Computed values

AlGaSb2 (space group P-4m2) was studied in GGA-PBE, where its mixing enthalpy with respect to F-43m AlSb and F-43m GaSb equals 3.687 meV per atom.